Calculated properties

When n-type carriers in Sr<sub>3</sub>P<sub>3</sub>N<sub>7</sub> [P2/c] is calculated with r²SCAN + spin-orbit coupling, the thermoelectric power (TEP) at 900 K with doping of 1e+18 per cubic centimetre is -764 μV K⁻¹, the thermoelectric power (TEP) at 900 K with doping of 1e+19 per cubic centimetre is -565 μV K⁻¹, the thermoelectric power (TEP) at 900 K with doping of 1e+20 per cubic centimetre is -367 μV K⁻¹ and the thermoelectric power (TEP) at 900 K with doping of 1e+21 per cubic centimetre is -170 μV K⁻¹.
When p-type carriers in cubic CsSnCl<sub>3</sub> [Pm-3m] is calculated with HSE06 + spin-orbit coupling, the thermoelectric power (TEP) at 900 K with doping of 1e+18 per cubic centimetre is 346 μV K⁻¹ and the thermoelectric power (TEP) at 900 K with doping of 1e+19 per cubic centimetre is 169 μV K⁻¹.
We ran r²SCAN + spin-orbit coupling on n-type carriers in Ba<sub>2</sub>ZnBiAs [P2<sub>1</sub>/m] (remark: The undoped crystal's own electrons and holes change the coefficient by 10 μV/K or more up to 10¹⁹ per cm³ at 600 K and up to 10²⁰ at 900 K, and the second set's often at heavier doping and lower temperature too. Those values, of which some even have their sign reversed, hang on the gap, and on giving electrons and holes the same relaxation time. r2SCAN usually makes a gap too narrow. HSE06 gives these bands a gap of 0.57 eV) and found that its thermoelectric power (TEP) at 900 K with doping of 1e+18 per cubic centimetre is 68 μV K⁻¹, its thermoelectric power (TEP) at 900 K with doping of 1e+19 per cubic centimetre is -95 μV K⁻¹, its thermoelectric power (TEP) at 900 K with doping of 1e+20 per cubic centimetre is -299 μV K⁻¹ and its thermoelectric power (TEP) at 900 K with doping of 1e+21 per cubic centimetre is -132 μV K⁻¹.
We ran HSE06 + spin-orbit coupling on holes in Mg5CdO6 [C2/m] and found that its thermoelectric power (TEP) at 900 K with doping of 1e+18 per cubic centimetre is 734 μV K⁻¹, its thermoelectric power (TEP) at 900 K with doping of 1e+19 per cubic centimetre is 536 μV K⁻¹, its thermoelectric power (TEP) at 900 K with doping of 1e+20 per cubic centimetre is 342 μV K⁻¹ and its thermoelectric power (TEP) at 900 K with doping of 1e+21 per cubic centimetre is 172 μV K⁻¹.
When n-type carriers in K<sub>2</sub>SbF<sub>5</sub> [Cmcm] is calculated with HSE06 + spin-orbit coupling, the thermoelectric power (TEP) at 900 K with doping of 1e+18 per cubic centimetre is -745 μV K⁻¹, the thermoelectric power (TEP) at 900 K with doping of 1e+19 per cubic centimetre is -547 μV K⁻¹, the thermoelectric power (TEP) at 900 K with doping of 1e+20 per cubic centimetre is -352 μV K⁻¹ and the thermoelectric power (TEP) at 900 K with doping of 1e+21 per cubic centimetre is -178 μV K⁻¹.
We ran r²SCAN + spin-orbit coupling on p-type carriers in Ag<sub>2</sub>SnSeS<sub>2</sub> [Cmc2<sub>1</sub>] (remark: The undoped crystal's own electrons and holes change the coefficient by 10 μV/K or more up to 10¹⁹ per cm³ at 600 K and up to 10²⁰ at 900 K, and the second set's often at heavier doping and lower temperature too. Those values, of which some even have their sign reversed, hang on the gap, and on giving electrons and holes the same relaxation time. r2SCAN usually makes a gap too narrow. HSE06 gives these bands a gap of 1.04 eV) and found that its thermoelectric power (TEP) at 900 K with doping of 1e+18 per cubic centimetre is -171 μV K⁻¹, its thermoelectric power (TEP) at 900 K with doping of 1e+19 per cubic centimetre is 106 μV K⁻¹, its thermoelectric power (TEP) at 900 K with doping of 1e+20 per cubic centimetre is 355 μV K⁻¹ and its thermoelectric power (TEP) at 900 K with doping of 1e+21 per cubic centimetre is 173 μV K⁻¹.
When p-type carriers in ZrNiGe [Pnma] is calculated with r²SCAN + spin-orbit coupling (remark: The undoped crystal's own electrons and holes change the coefficient by 10 μV/K or more up to 10²¹ per cm³ at 300 K, up to 10²¹ at 600 K and up to 10²¹ at 900 K, and the second set's often at heavier doping and lower temperature too. Those values, of which some even have their sign reversed, hang on the overlap, and on giving electrons and holes the same relaxation time. HSE06 gives these bands no gap), the thermoelectric power (TEP) at 900 K with doping of 1e+18 per cubic centimetre is -56 μV K⁻¹, the thermoelectric power (TEP) at 900 K with doping of 1e+19 per cubic centimetre is -56 μV K⁻¹, the thermoelectric power (TEP) at 900 K with doping of 1e+20 per cubic centimetre is -53 μV K⁻¹ and the thermoelectric power (TEP) at 900 K with doping of 1e+21 per cubic centimetre is -15 μV K⁻¹.
We ran HSE06 + spin-orbit coupling on n-type carriers in Ba<sub>2</sub>PtZrO<sub>6</sub> [Fm-3m] and found that its thermoelectric power (TEP) at 900 K with doping of 1e+18 per cubic centimetre is -725 μV K⁻¹, its thermoelectric power (TEP) at 900 K with doping of 1e+19 per cubic centimetre is -526 μV K⁻¹, its thermoelectric power (TEP) at 900 K with doping of 1e+20 per cubic centimetre is -328 μV K⁻¹ and its thermoelectric power (TEP) at 900 K with doping of 1e+21 per cubic centimetre is -135 μV K⁻¹.
We ran r²SCAN + spin-orbit coupling on p-type carriers in Li<sub>6</sub>WN<sub>4</sub> [P4<sub>2</sub>/nmc] and found that its thermoelectric power (TEP) at 900 K with doping of 1e+18 per cubic centimetre is 792 μV K⁻¹, its thermoelectric power (TEP) at 900 K with doping of 1e+19 per cubic centimetre is 594 μV K⁻¹, its thermoelectric power (TEP) at 900 K with doping of 1e+20 per cubic centimetre is 397 μV K⁻¹ and its thermoelectric power (TEP) at 900 K with doping of 1e+21 per cubic centimetre is 211 μV K⁻¹.
When holes in orthorhombic-I ZrO2 [Pbca] is calculated with HSE06 + spin-orbit coupling, the thermoelectric power (TEP) at 900 K with doping of 1e+18 per cubic centimetre is 853 μV K⁻¹, the thermoelectric power (TEP) at 900 K with doping of 1e+19 per cubic centimetre is 654 μV K⁻¹, the thermoelectric power (TEP) at 900 K with doping of 1e+20 per cubic centimetre is 457 μV K⁻¹ and the thermoelectric power (TEP) at 900 K with doping of 1e+21 per cubic centimetre is 263 μV K⁻¹.
When electrons in ZnInAlTe3Se [P1] is calculated with r²SCAN + spin-orbit coupling, the thermoelectric power (TEP) at 900 K with doping of 1e+18 per cubic centimetre is -622 μV K⁻¹, the thermoelectric power (TEP) at 900 K with doping of 1e+19 per cubic centimetre is -425 μV K⁻¹, the thermoelectric power (TEP) at 900 K with doping of 1e+20 per cubic centimetre is -241 μV K⁻¹ and the thermoelectric power (TEP) at 900 K with doping of 1e+21 per cubic centimetre is -98 μV K⁻¹.
We ran HSE06 + spin-orbit coupling on p-type carriers in LaBiOSe<sub>2</sub> [P4/nmm] and found that its thermoelectric power (TEP) at 900 K with doping of 1e+18 per cubic centimetre is -64 μV K⁻¹, its thermoelectric power (TEP) at 900 K with doping of 1e+19 per cubic centimetre is 128 μV K⁻¹, its thermoelectric power (TEP) at 900 K with doping of 1e+20 per cubic centimetre is 216 μV K⁻¹ and its thermoelectric power (TEP) at 900 K with doping of 1e+21 per cubic centimetre is 113 μV K⁻¹.
We ran HSE06 + spin-orbit coupling on p-type carriers in Cu<sub>2</sub>InGaS<sub>4</sub> [I-4] and found that its thermoelectric power (TEP) at 900 K with doping of 1e+18 per cubic centimetre is 753 μV K⁻¹, its thermoelectric power (TEP) at 900 K with doping of 1e+19 per cubic centimetre is 555 μV K⁻¹, its thermoelectric power (TEP) at 900 K with doping of 1e+20 per cubic centimetre is 358 μV K⁻¹ and its thermoelectric power (TEP) at 900 K with doping of 1e+21 per cubic centimetre is 170 μV K⁻¹.
When electrons in CsLiMoO4 [F-43m] is calculated with r²SCAN + spin-orbit coupling, the thermoelectric power (TEP) at 900 K with doping of 1e+18 per cubic centimetre is -827 μV K⁻¹, the thermoelectric power (TEP) at 900 K with doping of 1e+19 per cubic centimetre is -629 μV K⁻¹, the thermoelectric power (TEP) at 900 K with doping of 1e+20 per cubic centimetre is -430 μV K⁻¹ and the thermoelectric power (TEP) at 900 K with doping of 1e+21 per cubic centimetre is -232 μV K⁻¹.
We ran r²SCAN + spin-orbit coupling on holes in RbBiF6 [R-3] (remark: The holes are so heavy that they may hop rather than move in bands, which the calculation assumes) and found that its thermoelectric power (TEP) at 900 K with doping of 1e+18 per cubic centimetre is 953 μV K⁻¹, its thermoelectric power (TEP) at 900 K with doping of 1e+19 per cubic centimetre is 755 μV K⁻¹, its thermoelectric power (TEP) at 900 K with doping of 1e+20 per cubic centimetre is 557 μV K⁻¹ and its thermoelectric power (TEP) at 900 K with doping of 1e+21 per cubic centimetre is 358 μV K⁻¹.
We ran r²SCAN + spin-orbit coupling on n-type carriers in CuAu-ordered GaSb<sub>0.5</sub>As<sub>0.5</sub> [P-4m2] (remark: The undoped crystal's own electrons and holes change the coefficient by 10 μV/K or more up to 10¹⁸ per cm³ at 600 K and up to 10¹⁹ at 900 K, and the second set's often at heavier doping and lower temperature too. Those values hang on the gap, and on giving electrons and holes the same relaxation time. r2SCAN usually makes a gap too narrow. HSE06 gives these bands a gap of 0.47 eV) and found that its thermoelectric power (TEP) at 900 K with doping of 1e+18 per cubic centimetre is -134 μV K⁻¹, its thermoelectric power (TEP) at 900 K with doping of 1e+19 per cubic centimetre is -207 μV K⁻¹ and its thermoelectric power (TEP) at 900 K with doping of 1e+20 per cubic centimetre is -128 μV K⁻¹.
We ran HSE06 + spin-orbit coupling on holes in Bi2WO4(TeO3)2 [C2/c] and found that its thermoelectric power (TEP) at 900 K with doping of 1e+18 per cubic centimetre is 744 μV K⁻¹, its thermoelectric power (TEP) at 900 K with doping of 1e+19 per cubic centimetre is 546 μV K⁻¹, its thermoelectric power (TEP) at 900 K with doping of 1e+20 per cubic centimetre is 349 μV K⁻¹ and its thermoelectric power (TEP) at 900 K with doping of 1e+21 per cubic centimetre is 159 μV K⁻¹.
We ran HSE06 + spin-orbit coupling on n-type carriers in SO<sub>3</sub> [P2<sub>1</sub>/c] and found that its thermoelectric power (TEP) at 900 K with doping of 1e+18 per cubic centimetre is -603 μV K⁻¹, its thermoelectric power (TEP) at 900 K with doping of 1e+19 per cubic centimetre is -405 μV K⁻¹, its thermoelectric power (TEP) at 900 K with doping of 1e+20 per cubic centimetre is -215 μV K⁻¹ and its thermoelectric power (TEP) at 900 K with doping of 1e+21 per cubic centimetre is -64 μV K⁻¹.
When holes in Cu2WSe4 [I-42m] is calculated with r²SCAN + spin-orbit coupling (remark: The undoped crystal's own electrons and holes change the coefficient by 10 μV/K or more up to 10¹⁸ per cm³ at 900 K, and the second set's often at heavier doping and lower temperature too. Those values hang on the gap, and on giving electrons and holes the same relaxation time. r2SCAN usually makes a gap too narrow. HSE06 gives these bands a gap of 1.89 eV), the thermoelectric power (TEP) at 900 K with doping of 1e+18 per cubic centimetre is 732 μV K⁻¹, the thermoelectric power (TEP) at 900 K with doping of 1e+19 per cubic centimetre is 546 μV K⁻¹, the thermoelectric power (TEP) at 900 K with doping of 1e+20 per cubic centimetre is 349 μV K⁻¹ and the thermoelectric power (TEP) at 900 K with doping of 1e+21 per cubic centimetre is 163 μV K⁻¹.
When holes in Ag2ZnSnS4 [I-42m] is calculated with HSE06 + spin-orbit coupling, the thermoelectric power (TEP) at 900 K with doping of 1e+18 per cubic centimetre is 729 μV K⁻¹, the thermoelectric power (TEP) at 900 K with doping of 1e+19 per cubic centimetre is 532 μV K⁻¹, the thermoelectric power (TEP) at 900 K with doping of 1e+20 per cubic centimetre is 337 μV K⁻¹ and the thermoelectric power (TEP) at 900 K with doping of 1e+21 per cubic centimetre is 164 μV K⁻¹.
We ran r²SCAN + spin-orbit coupling on n-type carriers in CsBeF<sub>3</sub> [Pnma] and found that its thermoelectric power (TEP) at 900 K with doping of 1e+18 per cubic centimetre is -555 μV K⁻¹, its thermoelectric power (TEP) at 900 K with doping of 1e+19 per cubic centimetre is -358 μV K⁻¹ and its thermoelectric power (TEP) at 900 K with doping of 1e+20 per cubic centimetre is -173 μV K⁻¹.
When p-type carriers in Na<sub>2</sub>PtH<sub>4</sub> [I4/mmm] is calculated with r²SCAN + spin-orbit coupling, the thermoelectric power (TEP) at 900 K with doping of 1e+18 per cubic centimetre is 824 μV K⁻¹, the thermoelectric power (TEP) at 900 K with doping of 1e+19 per cubic centimetre is 626 μV K⁻¹, the thermoelectric power (TEP) at 900 K with doping of 1e+20 per cubic centimetre is 428 μV K⁻¹ and the thermoelectric power (TEP) at 900 K with doping of 1e+21 per cubic centimetre is 229 μV K⁻¹.
We ran HSE06 + spin-orbit coupling on p-type carriers in Cu<sub>2</sub>HfTe<sub>3</sub> [C2/m] and found that its thermoelectric power (TEP) at 900 K with doping of 1e+18 per cubic centimetre is 55 μV K⁻¹, its thermoelectric power (TEP) at 900 K with doping of 1e+19 per cubic centimetre is 212 μV K⁻¹, its thermoelectric power (TEP) at 900 K with doping of 1e+20 per cubic centimetre is 163 μV K⁻¹ and its thermoelectric power (TEP) at 900 K with doping of 1e+21 per cubic centimetre is 72 μV K⁻¹.
When holes in Sr2BiSbO6 [C2/m] is calculated with HSE06 + spin-orbit coupling, the thermoelectric power (TEP) at 900 K with doping of 1e+18 per cubic centimetre is 725 μV K⁻¹, the thermoelectric power (TEP) at 900 K with doping of 1e+19 per cubic centimetre is 526 μV K⁻¹, the thermoelectric power (TEP) at 900 K with doping of 1e+20 per cubic centimetre is 329 μV K⁻¹ and the thermoelectric power (TEP) at 900 K with doping of 1e+21 per cubic centimetre is 139 μV K⁻¹.
When n-type carriers in MgTiSiO<sub>5</sub> [Cc] is calculated with r²SCAN + spin-orbit coupling, the thermoelectric power (TEP) at 900 K with doping of 1e+18 per cubic centimetre is -853 μV K⁻¹, the thermoelectric power (TEP) at 900 K with doping of 1e+19 per cubic centimetre is -655 μV K⁻¹, the thermoelectric power (TEP) at 900 K with doping of 1e+20 per cubic centimetre is -457 μV K⁻¹ and the thermoelectric power (TEP) at 900 K with doping of 1e+21 per cubic centimetre is -263 μV K⁻¹.
We ran r²SCAN + spin-orbit coupling on p-type carriers in Mg<sub>2</sub>CdO<sub>3</sub> [P-3m1] and found that its thermoelectric power (TEP) at 900 K with doping of 1e+18 per cubic centimetre is 900 μV K⁻¹, its thermoelectric power (TEP) at 900 K with doping of 1e+19 per cubic centimetre is 702 μV K⁻¹, its thermoelectric power (TEP) at 900 K with doping of 1e+20 per cubic centimetre is 503 μV K⁻¹ and its thermoelectric power (TEP) at 900 K with doping of 1e+21 per cubic centimetre is 306 μV K⁻¹.
We ran r²SCAN + spin-orbit coupling on n-type carriers in CaAgAs [P-62m] (remark: The undoped crystal's own electrons and holes change the coefficient by 10 μV/K or more up to 10¹⁸ per cm³ at 300 K, up to 10¹⁹ at 600 K and up to 10¹⁹ at 900 K, and the second set's often at heavier doping and lower temperature too. Those values, of which some even have their sign reversed, hang on the gap, and on giving electrons and holes the same relaxation time. r2SCAN usually makes a gap too narrow. HSE06 gives these bands a gap of 0.07 eV) and found that its thermoelectric power (TEP) at 900 K with doping of 1e+18 per cubic centimetre is 22 μV K⁻¹, its thermoelectric power (TEP) at 900 K with doping of 1e+19 per cubic centimetre is -22 μV K⁻¹ and its thermoelectric power (TEP) at 900 K with doping of 1e+20 per cubic centimetre is -90 μV K⁻¹.
We ran r²SCAN + spin-orbit coupling on p-type carriers in ErNiBC [P4/nmm] (remark: The undoped crystal's own electrons and holes change the coefficient by 10 μV/K or more up to 10²¹ per cm³ at 300 K, up to 10²¹ at 600 K and up to 10²¹ at 900 K, and the second set's often at heavier doping and lower temperature too. Those values, of which some even have their sign reversed, hang on the overlap, and on giving electrons and holes the same relaxation time. r2SCAN can close a real gap) and found that its thermoelectric power (TEP) at 900 K with doping of 1e+18 per cubic centimetre is -7 μV K⁻¹, its thermoelectric power (TEP) at 900 K with doping of 1e+19 per cubic centimetre is -7 μV K⁻¹, its thermoelectric power (TEP) at 900 K with doping of 1e+20 per cubic centimetre is -7 μV K⁻¹ and its thermoelectric power (TEP) at 900 K with doping of 1e+21 per cubic centimetre is -8 μV K⁻¹.
We ran HSE06 + spin-orbit coupling on p-type carriers in AgPS [Pnma] and found that its thermoelectric power (TEP) at 900 K with doping of 1e+18 per cubic centimetre is 332 μV K⁻¹, its thermoelectric power (TEP) at 900 K with doping of 1e+19 per cubic centimetre is 378 μV K⁻¹, its thermoelectric power (TEP) at 900 K with doping of 1e+20 per cubic centimetre is 197 μV K⁻¹ and its thermoelectric power (TEP) at 900 K with doping of 1e+21 per cubic centimetre is 74 μV K⁻¹.
We ran HSE06 + spin-orbit coupling on n-type carriers in La<sub>2</sub>BiInO<sub>7</sub> [Imma] and found that its thermoelectric power (TEP) at 900 K with doping of 1e+18 per cubic centimetre is -532 μV K⁻¹, its thermoelectric power (TEP) at 900 K with doping of 1e+19 per cubic centimetre is -335 μV K⁻¹ and its thermoelectric power (TEP) at 900 K with doping of 1e+20 per cubic centimetre is -155 μV K⁻¹.
When n-type carriers in Mg<sub>2</sub>CdZn<sub>2</sub>S<sub>5</sub> [I-4m2] is calculated with r²SCAN + spin-orbit coupling, the thermoelectric power (TEP) at 900 K with doping of 1e+18 per cubic centimetre is -451 μV K⁻¹, the thermoelectric power (TEP) at 900 K with doping of 1e+19 per cubic centimetre is -257 μV K⁻¹ and the thermoelectric power (TEP) at 900 K with doping of 1e+20 per cubic centimetre is -95 μV K⁻¹.
When n-type carriers in Hf<sub>2</sub>TeS<sub>6</sub> [C2/m] is calculated with r²SCAN + spin-orbit coupling, the thermoelectric power (TEP) at 900 K with doping of 1e+18 per cubic centimetre is -644 μV K⁻¹, the thermoelectric power (TEP) at 900 K with doping of 1e+19 per cubic centimetre is -448 μV K⁻¹, the thermoelectric power (TEP) at 900 K with doping of 1e+20 per cubic centimetre is -256 μV K⁻¹ and the thermoelectric power (TEP) at 900 K with doping of 1e+21 per cubic centimetre is -115 μV K⁻¹.